Calculated properties

## CdCa3O4 (space group Pmmm)
mBJ results
median photon energy hν for optical transitions: 9.634 eV